| formula | case | functional | remark | width of a shear domain wall in the Frenkel–Kontorova model [nm] |
|---|---|---|---|---|
| bilayer α-In<sub>2</sub>Se<sub>3</sub> (tetrahedral sides facing away from each other) sliding from AbBcA BaCcB to AbBcA CbAaC stacking | P<sub>⊥</sub> = 0.5 GPa, sites bottom → top, anions uppercase | r²SCAN+rVV10 | this method missed its lab check; a layer's own planes slip at some shifts, so it may keep its form only by symmetry | 3.11 |
| parallel-stacked bilayer H-MoTe<sub>2</sub> sliding from AbA BcB to AbA CaC | site order: bottom to top, uppercase = anion | optB86b-vdW | the same calculation in r2SCAN+rVV10 missed its lab check; sensitive to the choice of valence shells | 3.30 |
| 180°-twisted (antiparallel) ZrSe<sub>2</sub> bilayer whose stacking slides from AbC AcB to AbC BaC | P<sub>⊥</sub> = 2 GPa, sites bottom → top, anions uppercase | rev-vdW-DF2 | the same calculation in r2SCAN+rVV10 missed its lab check; sensitive to the choice of valence shells | 3.14 |
| a parallel bilayer of InSe sliding from AbbA BccB to AbbA CaaC stacking | under a vertical pressure of 2 GPa, sites lettered from the bottom, anions in capitals | r²SCAN+rVV10 | this method missed its lab check | 2.43 |
| 180°-twisted (antiparallel) SnSe<sub>2</sub> bilayer whose stacking slides from AbC AcB to AbC BaC | biaxially strained by +4%, stacking written from the bottom layer up, anion sites capitalized | optB86b-vdW | the same calculation in r2SCAN+rVV10 missed its lab check; sensitive to the choice of valence shells | 2.32 |
| a parallel bilayer of BN sliding from Ab Bc to Ab Ca stacking | at +2% biaxial strain, sites lettered from the bottom, anions in capitals | optB86b-vdW | the same calculation in r2SCAN+rVV10 missed its lab check; sensitive to the choice of valence shells | 6.50 |